{"formula": "reconstructed fluorinated rutile TiO₂(110) surface exposing terminal and bridging F, following replacement of 3.5 O per nm² with 2 F each", "case": "1.15 nm² cell", "xc": "HSE06//r²SCAN+rVV10", "remark": "a rebuilt layer, which a real surface needn't reach; sensitive to the slab's thickness", "CBM of the slab's upper half vs. vacuum [eV]": -5.51}
{"formula": "rearranged NH₂/NH-terminated amorphous Si₃N₄ after replacement of 3.4 NH₂/nm² with F", "case": "1.16 nm² cell", "xc": "r²SCAN+rVV10", "remark": "a rebuilt layer, which a real surface needn't reach; one patch of a glass that a learned potential made; the starting surface has a lower form", "CBM of the slab's upper half vs. vacuum [eV]": -1.69}